{"compound": "a shorted capacitor of polar (Pca21) ZrO2 (001) between Si-ended WSi2(001) electrodes", "system": "8 cation planes thick, tetragonal WSi2 strained to fit the film, abrupt single-domain model, polarization counted from cubic fluorite, polarized from bottom to top, with one O moved from the film's outermost layer into the electrode at the bottom interface, one per 53 Å², neutral cell", "method": "r2SCAN+rVV10", "remark": "not checked against measurements", "number of electrons donated by the defect to the bottom electrode's own atoms (Bader analysis)": -0.36, "electrons transferred from defect to top-electrode atoms (Bader)": 0.05, "Q_Bader (moved O) [e]": -1.59, "depth of the moved O inside the electrode, from its first metal plane [Å]": 2.17}